First-principles data

DFT-r2SCAN gives V- and N-doped o-HfO$_{2}$ (Pca2₁), V on 3.12% of cation sites and N on 1.56% of anion sites (stress-free, one quasi-random Hf31VO63N cell, uniform polarization reversal through the tetragonal structure) (remark: not checked against measurements; the tetragonal structure is distorted) a polarisation switching barrier of 75.6 meV per formula unit, an energy difference between the reversed and initial states at fixed dopant positions of 2.7 meV per formula unit and a spontaneous polarization P$_{s}$ (half the switched charge along c) of 49.5 μC/cm2.